Calculated properties

rMGGAC run on monoclinic SnS2O8 in C2/m, P = 2 GPa (remark: doubtful: the run may have ended in a false, metastable or unconverged electronic or spin state) finished: calculated band-gap energy = 4.17 eV
GAM run on orthorhombic Pb2MgSbBi in Cmc21 (remark: doubtful: it relaxed to a cell whose proportions differ from the given one's by over 8%) finished: bulk modulus = 19 GPa
PBEsol run on cubic LiSbF6 in Fm-3m finished: formation enthalpy = -2.55 eV per atom
r²SCAN run on cubic Li3GaN2 in Ia-3, biaxially strained by -3% in the (110) plane finished: static dielectric constant κ = 10.0